Crystal  Symmetry  System  Method  Result
rhombohedral Ti$_{3}$HfCN$_{3}$  R3m  (0001) biaxial strain, ε$_{∥}$ = +4.5%  GGA-PBEsol  mean density of states in a window of roughly ±0.4 eV centred on E$_{F}$ 0.371 states/eV per atom
Hf2Zr2TiN5  R-3m  -  GGA-PBE  mean density of states in a window of roughly ±0.4 eV centred on E$_{F}$ 0.339 states/eV per atom
rhombohedral Hf$_{5}$Zr$_{2}$N$_{7}$  R$\bar{3}$m  point defect $\mathrm{C_{N}}$ (site 4 of 4), 14.3% C doping  GGA-PBEsol  mean density of states in a window of roughly ±0.4 eV centred on E$_{F}$ 0.283 states/eV per atom
NbWSe2Te2  P-6m2  In substituting for W, 1 in 4  vdW-DF-C09  mean density of states in a window of roughly ±0.4 eV centred on E$_{F}$ 0.636 states/eV per atom
C15 TaCo2  Fd-3m  Pd substituting for Co, 1 in 16  GGA-PBE  mean density of states in a window of roughly ±0.4 eV centred on E$_{F}$ 1.427 states/eV per atom; near-E$_{F}$ spin polarization -12.18 %; net spin magnetisation per cell 4.543 μ_B; highest spin magnetic moment among all atomic sites 0.364 μ_B
hexagonal ZrSeTe  P$\bar{6}$m2  point defect $\mathrm{Vac_{Se}}$[0], 24 atoms/cell  LDA  mean density of states in a window of roughly ±0.4 eV centred on E$_{F}$ 0.501 states/eV per atom
tetragonal TiTaNbC$_{3}$  I4mm  point defect $\mathrm{Vac_{Ta}}$[0], 30 atoms/cell  LDA  mean density of states in a window of roughly ±0.4 eV centred on E$_{F}$ 0.264 states/eV per atom
tetragonal NaSn$_{5}$  P$\bar{4}$2$_{1}$m  point defect $\mathrm{Cd_{Na}}$, 1 out of 4  GGA-PBEsol  mean density of states in a window of roughly ±0.4 eV centred on E$_{F}$ 0.292 states/eV per atom
cubic KRbWCl$_{6}$  F$\bar{4}$3m  -  GGA-PBEsol  mean density of states in a window of roughly ±0.4 eV centred on E$_{F}$ 0.787 states/eV per atom; modulus of rigidity (Hill average) 8.06 GPa; Hill-averaged Young's modulus 20.69 GPa; ω$_{max}$(Γ) of the simulation cell 352.6 cm^-1; Poisson's ratio from the Hill-averaged bulk and shear moduli 0.284; polycrystalline longitudinal elastic wave velocity v$_{l}$ 2.679 km/s
rhombohedral GST124  -  point defect $\mathrm{Vac_{Ge}}$[0], 28 atoms/cell  GGA-PBE  mean density of states in a window of roughly ±0.4 eV centred on E$_{F}$ 0.451 states/eV per atom
monoclinic Au$_{3}$Ag$_{4}$In$_{5}$  Cm  -  GGA-PBEsol  mean density of states in a window of roughly ±0.4 eV centred on E$_{F}$ 0.280 states/eV per atom
hexagonal TiMoCS  P$\bar{6}$m2  point defect $\mathrm{P_{S}}$ (next to 6 Mo), 25% P doping  RPBE  mean density of states in a window of roughly ±0.4 eV centred on E$_{F}$ 0.498 states/eV per atom
TaMo3  Fm-3m  -  GGA-PBE  mean density of states in a window of roughly ±0.4 eV centred on E$_{F}$ 0.514 states/eV per atom; modulus of rigidity (Hill average) 107.3 GPa; Hill-averaged Young's modulus 281.1 GPa; enthalpy of mixing ΔH$_{mix}$ with respect to pure Im$\bar{3}$m molybdenum and Im$\bar{3}$m tantalum -113.9 meV atom⁻¹; Poisson's ratio from the Hill-averaged bulk and shear moduli 0.309; polycrystalline longitudinal elastic wave velocity v$_{l}$ 5.705 km/s
orthorhombic ordered Ta$_{0.5}$Nb$_{0.5}$N  Pmm2  -  GGA-PBE  mean density of states in a window of roughly ±0.4 eV centred on E$_{F}$ 0.087 states/eV per atom
MnCoNi6  P4/mmm  neutral Mn vacancy, 32-atom cell  r²SCAN  mean density of states in a window of roughly ±0.4 eV centred on E$_{F}$ 0.799 states/eV per atom; near-E$_{F}$ spin polarization -62.16 %; net spin magnetisation per cell 36.2 μ_B; highest spin magnetic moment among all atomic sites 3.660 μ_B
monoclinic Ni$_{5}$Pd$_{3}$Ag$_{2}$Cu$_{2}$In$_{4}$  Cm  -  AM05  mean density of states in a window of roughly ±0.4 eV centred on E$_{F}$ 0.547 states/eV per atom
trigonal InGa$_{2}$As$_{2}$Sb  P3m1  point defect $\mathrm{Se_{Sb}}$, 1 out of 4  LDA  mean density of states in a window of roughly ±0.4 eV centred on E$_{F}$ 0.127 states/eV per atom
hexagonal Ag$_{2}$Cr$_{3}$S$_{6}$Te  P$\bar{6}$2m  -  GGA-PBEsol  mean density of states in a window of roughly ±0.4 eV centred on E$_{F}$ 0.488 states/eV per atom; near-E$_{F}$ spin polarization 69.21 %; highest spin magnetic moment among all atomic sites 0.676 μ_B
Hf4NbC5  I4/mmm  -  SCAN  mean density of states in a window of roughly ±0.4 eV centred on E$_{F}$ 0.190 states/eV per atom
Hf3Zr2N5  R-3m  -  GGA-PBE  mean density of states in a window of roughly ±0.4 eV centred on E$_{F}$ 0.300 states/eV per atom
cubic Ag$_{3}$Pd  Pm$\bar{3}$m  point defect $\mathrm{Vac_{Pd}}$[0], 32 atoms/cell  GGA-PBE  mean density of states in a window of roughly ±0.4 eV centred on E$_{F}$ 0.286 states/eV per atom
orthorhombic NbWMo$_{2}$S$_{8}$  Pmm2  point defect $\mathrm{W_{i}}$[0], 24 atoms/cell  GFN1-xTB (tight binding)  mean density of states in a window of roughly ±0.4 eV centred on E$_{F}$ 0.312 states/eV per atom
Ba2ZrTaO6  Cmmm  Na substituting for Ba, 1 in 6  vdW-DF-C09  mean density of states in a window of roughly ±0.4 eV centred on E$_{F}$ 0.156 states/eV per atom
WVS₄  P6̄m2  Nb_W defect, 1-in-4 replacement  r²SCAN  mean density of states in a window of roughly ±0.4 eV centred on E$_{F}$ 0.272 states/eV per atom; near-E$_{F}$ spin polarization -24.50 %; net spin magnetisation per cell 3.877 μ_B; highest spin magnetic moment among all atomic sites 0.892 μ_B